DFT results

* BiIr2Hf2Sb [Pm, no. 6], Ir-193 Moessbauer spectrometry: r²SCAN average Mössbauer isomer shift (IS) referenced to iridium metal 0.39 mm/s